| formula | symmetry | functional | result |
|---|---|---|---|
| Mo₃Nb | Cmmm | GGA-PBE | N(E) within ~0.2 eV of E_F 0.503 states/eV per atom; average band velocity magnitude at E_F 7.152 10⁵ m/s |
| BiSbTe₃ | R3m | PBE+D4 | mean atomic volume 33 A^3/atom |